Computed values

non-crystalline InGaZnO4, O atom (neighbours Ga at 1.82 Å (which has 4 O), Zn at 1.92 Å (3 O), Zn at 2.11 Å (6 O), Zn at 2.14 Å (5 O); 5.15 Å from the defect) at an O vacancy holding one H (charge 0; as H on metal; the missing O was bonded to 3 In and 1 Ga; nearest metals Ga at 1.7 Å, In at 2.0 Å, In at 2.3 Å, In at 2.5 Å and Ga at 3.4 Å)
functional: HSE06 on r²SCAN geometries
remark: a learned potential made the glass; this form is never the stable one in HSE06
s-like net spin within the atom's PAW radius: 0.006 electrons
p-projected spin density integrated over the atomic PAW sphere: 0.052 electrons